DFT results

AgCuInGaTe4 [I-4, tetragonal]
functional: r2SCANh
mean atomic volume: 30.4 Å3/atom